Simulation summary

| formula | symmetry | system | method | result |
|---|---|---|---|---|
| HfZr | Pm-3m | - | DFT (PBE) | density of states within about 0.2 eV of the Fermi energy 1.841 states/eV per atom; avg. Fermi velocity vF 3.721 10⁵ m/s; energy per atom referenced to the CuPt-type structure 73.79 meV atom⁻¹ |
| PbNi3SnS2 | R-3m | -1.2% biaxial strain in the (0001) plane | rSCAN | density of states within about 0.2 eV of the Fermi energy 0.507 states/eV per atom |
| Pd2GeSi | Pmn21 | +1.5% uniaxial strain along [001] | DFT (PBE) | density of states within about 0.2 eV of the Fermi energy 0.282 states/eV per atom; strain energy 1.103 meV atom⁻¹; uniaxial stress σ (positive in tension) 1.563 GPa |
| NaLaTi2S6 | P4/mmm | - | DFT (PBE) | density of states within about 0.2 eV of the Fermi energy 0.215 states/eV per atom |